Simulation summary

[vdW-DF-C09] WMoS2Se2 [P3m1], biaxial ε∥ = +1.5%, (0001) plane (remark: doubtful: it includes the strain energy of another functional's geometry): strain energy Es = 2.409 meV/atom
[DFT-PBE] Sc4AlN5 [R-3m], [11-20] axis strained uniaxially by -1.5%: strain energy Es = 2.922 meV/atom, uniaxial tensile stress (negative in compression) = -5.619 GPa
[PW91] zinc-blende silicon carbide, biaxial ε∥ = -1%, (001) plane: strain energy Es = 2.852 meV/atom, average in-plane stress (tensile positive) = -4.449 GPa
[optB88-vdW] zinc-blende GaAs [F-43m], +2.25% shear strain between [110] and [001]: strain energy Es = 1.867 meV/atom, shearing stress = 1.099 GPa
[PET-MAD-S 1.6 (machine-learned potential)] RuNiSnSi [Pmn2_1], (100) biaxial strain, ε∥ = +2.4%, ε⊥ = 0: strain energy Es = 15.87 meV/atom, average in-plane stress (tensile positive) = 6.372 GPa
[DFT-PBE] Sn4S5SeTe2 [Cm], (010) biaxial strain, ε∥ = +4.5%, ε⊥ = 0: strain energy Es = 16.33 meV/atom, average in-plane stress (tensile positive) = 1.669 GPa
[PET-OMat-S (machine-learned potential)] La2YLuO6 [Pm], +0.8% biaxial strain in the (100) plane: strain energy Es = 1.231 meV/atom, average in-plane stress (tensile positive) = 1.668 GPa
[LAK] InGaAsSb [Pmm2], -3% biaxial strain in the (001) plane: strain energy Es = 15.50 meV/atom, average in-plane stress (tensile positive) = -2.755 GPa
[PET-OMat-S (machine-learned potential)] Sn4Ge2Se3Te3 [P3m1], +2.25% shear strain between [0001] and [11-20]: strain energy Es = 1.006 meV/atom, shearing stress = 0.482 GPa
[MACE-MPA-0 (machine-learned potential)] IrMoO5 [Amm2], biaxial ε∥ = +3.6%, (001) plane: strain energy Es = 40.51 meV/atom, average in-plane stress (tensile positive) = 12.33 GPa
[PBE+D3] fluorite cerium dioxide, biaxial ε∥ = +0.5%, (001) plane: strain energy Es = 0.687 meV/atom, average in-plane stress (tensile positive) = 1.881 GPa
[WC] CdZnO2 [P-4m2], strained +3% in shear between [110] and [001]: strain energy Es = 1.289 meV/atom, shearing stress = 1.107 GPa
[EAM (force field)] gamma-titanium aluminide [P4/mmm], [100] axis strained uniaxially by -2%: strain energy Es = 3.978 meV/atom, uniaxial tensile stress (negative in compression) = -3.911 GPa
[revPBE] RbOH [Cmcm], +2% biaxial strain in the (001) plane (remark: doubtful: it relaxed to a cell whose proportions differ from the given one's by over 8%): strain energy Es = 1.327 meV/atom, average in-plane stress (tensile positive) = 0.472 GPa
[PET-OMat-S (machine-learned potential)] Rb4ZrSe4 [P-43m], biaxial ε∥ = -2%, (110) plane: strain energy Es = 2.472 meV/atom, average in-plane stress (tensile positive) = -0.512 GPa
[MACE-MPA-0 (machine-learned potential)] InGaAlP3 [Imm2], biaxial ε∥ = +2%, (001) plane: strain energy Es = 5.965 meV/atom, average in-plane stress (tensile positive) = 2.061 GPa
[rev-vdW-DF2] Ge2SbGaTe5 [P3m1], biaxial ε∥ = +1.5%, (0001) plane: strain energy Es = 2.416 meV/atom, average in-plane stress (tensile positive) = 0.932 GPa
[revPBE] CdHgSe2 [P-4m2], biaxial ε∥ = -1%, (001) plane: strain energy Es = 0.665 meV/atom, average in-plane stress (tensile positive) = -0.331 GPa
[SevenNet-0 (machine-learned potential)] WMo7N8 [P2/m], biaxial ε∥ = +1%, (100) plane: strain energy Es = 3.677 meV/atom, average in-plane stress (tensile positive) = 5.780 GPa
[DFT-PBE] CoNi3Si4 [Pm], +3% strain along [010], no Poisson relaxation (remark: doubtful): strain energy Es = 5.620 meV/atom
[r2SCAN+D4] CaMgCl4 [C2/m], +2% strain along [010], no Poisson relaxation (remark: doubtful: it includes the strain energy of another functional's geometry): strain energy Es = 1.171 meV/atom
[WC] awaruite (FeNi3), +1.5% strain along [001], no Poisson relaxation (remark: doubtful: it includes the strain energy of another functional's geometry): strain energy Es = 1.427 meV/atom
[DFT-r2SCAN] GeSi2O6 [C222], [001] axis strained uniaxially by +0.5%: strain energy Es = 0.074 meV/atom, uniaxial tensile stress (negative in compression) = 0.432 GPa
[PET-MAD-S 1.6 (machine-learned potential)] cubic BaTiO3 [Pm-3m], -3% biaxial strain in the (111) plane, other dimensions held: strain energy Es = 32.58 meV/atom, average in-plane stress (tensile positive) = -14.63 GPa
[PET-OMat-S (machine-learned potential)] CdHg2Te3 [Imm2], (010) biaxial strain, ε∥ = -3%, ε⊥ = 0: strain energy Es = 16.53 meV/atom, average in-plane stress (tensile positive) = -2.606 GPa
[DFT-PBE] Zn3Si2GeN6 [P31m], [11-20] axis strained uniaxially by +1.6%: strain energy Es = 1.866 meV/atom, uniaxial tensile stress (negative in compression) = 3.512 GPa
[SevenNet-l3i5 (machine-learned potential)] LuGe2 [Cmmm], +2% biaxial strain in the (100) plane (remark: doubtful: it relaxed to a cell whose proportions differ from the given one's by over 8%): strain energy Es = 4.809 meV/atom, average in-plane stress (tensile positive) = 1.849 GPa
[PET-OMat-S (machine-learned potential)] cubic lithium bismuthide [Fm-3m], -2.25% strain along [111], no Poisson relaxation: strain energy Es = 2.464 meV/atom, uniaxial tensile stress (negative in compression) = -1.918 GPa
[DFT-PBEsol] Ge3Si7 [R3m], biaxial ε∥ = +2%, (0001) plane: strain energy Es = 10.24 meV/atom, average in-plane stress (tensile positive) = 3.804 GPa
[DFT-PBE] willemite-II silicon nitride [I-43d], [111] axis strained uniaxially by +1.2%: strain energy Es = 2.071 meV/atom, uniaxial tensile stress (negative in compression) = 5.789 GPa
[EAM (force field)] CoAgCu3 [I4mm], biaxial ε∥ = +0.8%, (001) plane: strain energy Es = 0.387 meV/atom, average in-plane stress (tensile positive) = 0.572 GPa
[SevenNet-l3i5+D3(BJ) (machine-learned potential)] triniobium octabromide (Nb3Br8) [R-3m], biaxial ε∥ = +2%, (0001) plane: strain energy Es = 6.903 meV/atom, average in-plane stress (tensile positive) = 2.075 GPa